DFT results

Task: estimate the GGA-PBEsol result for In2AlAsSb2 [P3m1] (+0.8% equibiaxial strain in (0001)).
Answer: V/N 30.9 A^3/atom

Q: What does PET-OMAD-S (machine-learned potential) give for ScSbS3 [Immm] (at 4 gigapascals)?
A: The V/N is 19.5 A^3/atom.